Simulation summary

When a substitutional iridium impurity at the platinum site (Ir_Pt) in FeSi-type AlPt (1 in 16) is calculated with DFT-LDA, the density of states within about 0.4 eV of the Fermi level is 0.289 states/eV per atom.

When Co3NiAg2Sb8 [Cm] is calculated with HSE06 hybrid DFT, the density of states within about 0.4 eV of the Fermi level is 0.384 states/eV per atom.

We ran r2SCAN+D3(BJ)-ATM on CaCu7O12 [Im-3] and found that its density of states within about 0.4 eV of the Fermi level is 0.404 states/eV per atom.

We ran DFT (PBEsol) on Nb substituting for Sc (8-fold site) in Sc3Zn2In [P4/mmm] (1 in 12) and found that its density of states within about 0.4 eV of the Fermi level is 0.717 states/eV per atom.

When a neutral calcium monovacancy (V_Ca) in trigonal Ca₂Si₃Zn₆ [#157] (33-atom cell) is calculated with r2SCAN meta-GGA, the density of states within about 0.4 eV of the Fermi level is 0.228 states/eV per atom.

When TaPt2 [Pnma] is calculated with HISS, the density of states within about 0.4 eV of the Fermi level is 0.372 states/eV per atom.

When Zn substituting for Cu in Ag3Cu [P-6m2] (1 in 9) is calculated with DFT (PBEsol), the density of states within about 0.4 eV of the Fermi level is 0.308 states/eV per atom.

When hexagonal NiPrZn [#189] is calculated with DFT (PBEsol), the density of states within about 0.4 eV of the Fermi level is 2.568 states/eV per atom, the spin polarisation near the Fermi level is 70.17 % and the largest spin moment on one atom is 1.901 μB.

We ran r2SCAN meta-GGA on neutral copper on the arsenic site (Cu_As) in tetragonal AsCu₂O₄ [#141] (28-atom cell) and found that its density of states within about 0.4 eV of the Fermi level is 0.193 states/eV per atom, its spin polarisation near the Fermi level is -90.64 %, its net spin moment of the cell is 8 μB and its largest spin moment on one atom is 0.638 μB.

When Ta8B15P [P-6m2] is calculated with r2SCAN meta-GGA, the density of states within about 0.4 eV of the Fermi level is 0.329 states/eV per atom.

We ran SCAN+rVV10 on rhombohedral GaIn₈Sn₆ [#148] and found that its density of states within about 0.4 eV of the Fermi level is 0.440 states/eV per atom.

We ran DFT (PBEsol) on Hf2Zr2CN3 [R-3m] and found that its density of states within about 0.4 eV of the Fermi level is 0.284 states/eV per atom.